Calculated properties

DFT-r2SCAN gives MgTi₄(PO₄)₆ (magnesium titanium phosphate) [R3̄] (absolute temperature 300 K) a median free path (heat carriers) of 36 nm, a median speed (heat carriers) of 3.8 km/s and a median lifetime (heat carriers) of 5.3 ps.
r2SCAN+rVV10 predicts that LaBiS3 [P21/m] (at 300 K) has a median free path (heat carriers) of 19 nm, a median speed (heat carriers) of 1.9 km/s and a median lifetime (heat carriers) of 9.8 ps.
DFT-r2SCAN gives Hf3Pd4Bi2Sb2 [I-42m] (at 600 K) a median free path (heat carriers) of 49 nm, a median speed (heat carriers) of 1.9 km/s and a median lifetime (heat carriers) of 23 ps.
DFT-r2SCAN gives BaNdCuO₂(BO₃) [P4bm] (absolute temperature 300 K) a median free path (heat carriers) of 19 nm, a median speed (heat carriers) of 2.7 km/s and a median lifetime (heat carriers) of 6.8 ps.
DFT-r2SCAN predicts that Zr₅Ge₃ [P6₃/mcm] (absolute temperature 300 K) has a median free path (heat carriers) of 46 nm, a median speed (heat carriers) of 2.8 km/s and a median lifetime (heat carriers) of 18 ps.
DFT-r2SCAN gives ZnBe2Te3 [Cc] (at 600 K) a median free path (heat carriers) of 86 nm, a median speed (heat carriers) of 2.2 km/s and a median lifetime (heat carriers) of 32 ps.
r2SCAN+rVV10 predicts that CuIn₂PSe₂ [I4̄m2] (absolute temperature 300 K) has a median free path (heat carriers) of 300 nm, a median speed (heat carriers) of 2.2 km/s and a median lifetime (heat carriers) of 140 ps.
DFT-r2SCAN gives Ca₂Hf₃O₈ [C2/m] (absolute temperature 300 K) a median free path (heat carriers) of 60 nm, a median speed (heat carriers) of 2.8 km/s and a median lifetime (heat carriers) of 21 ps.
r2SCAN+rVV10 gives ordered BaTe₀.₇₅S₀.₂₅ [Pmmm] (absolute temperature 300 K) a median free path (heat carriers) of 14 nm, a median speed (heat carriers) of 1.6 km/s and a median lifetime (heat carriers) of 8.1 ps.
r2SCAN+U predicts that MnAs₂O₆ [P3̄1m] (absolute temperature 300 K) has a median free path (heat carriers) of 34 nm, a median speed (heat carriers) of 3.6 km/s and a median lifetime (heat carriers) of 10 ps.
r2SCAN+rVV10 predicts that BaB₂Se₄ [Cc] (absolute temperature 600 K) has a median free path (heat carriers) of 3.0 nm, a median speed (heat carriers) of 1.7 km/s and a median lifetime (heat carriers) of 2.0 ps.
r2SCAN+U predicts that Mg₃₀MnFeO₃₂ [Pmmm] (absolute temperature 600 K) has a median free path (heat carriers) of 74 nm, a median speed (heat carriers) of 6.1 km/s and a median lifetime (heat carriers) of 13 ps.
DFT-r2SCAN predicts that RbHB₂P₂O₉ [P2₁/c] (absolute temperature 600 K) has a median free path (heat carriers) of 0.61 nm, a median speed (heat carriers) of 1.4 km/s and a median lifetime (heat carriers) of 0.43 ps.
DFT-r2SCAN gives SrVSeO₆ [P3̄1c] (absolute temperature 600 K) a median free path (heat carriers) of 9.3 nm, a median speed (heat carriers) of 3.2 km/s and a median lifetime (heat carriers) of 2.7 ps.
r2SCAN+U predicts that NiMn₂Ti₃(PO₄)₆ [R3] (absolute temperature 600 K) has a median free path (heat carriers) of 13 nm, a median speed (heat carriers) of 3.8 km/s and a median lifetime (heat carriers) of 3.6 ps.
r2SCAN+U gives Ba3CrNb2O9 [P-3m1] (at 600 K) a median free path (heat carriers) of 30 nm, a median speed (heat carriers) of 3.2 km/s and a median lifetime (heat carriers) of 8.3 ps.